Na4TeO5 in I4, +0.5% biaxial strain in the (110) plane | DFT-HSE06 | calculated Eg (direct) 3.791 eV | ΔE vs. the undeformed cell 0.196 meV/atom | ⟨σ∥⟩ (tension positive) 0.476 GPa
Li7Rh in Fm-3m, #225 | DFT-HSE06 | D(E) averaged from about 0.2 eV below to about 0.2 eV above EF 0.294 states/eV per atom
AuCuNi2Se8 in C2/m, #12 | r²SCAN+rVV10 | mass density 6.985 g/cm3 | average nearest-neighbor distance ⟨dNN⟩ 2.405 Å | a-axis lattice constant 9.626 Å | unit-cell edge length b 7.264 Å | unit cell dimension c 8.247 Å | lattice parameter β (conventional cell) 123.6 degrees
InAlBSb3 in P1, Cm order with 71% unlike pairs | DFT (LDA) | V/N 25.8 Å³ per atom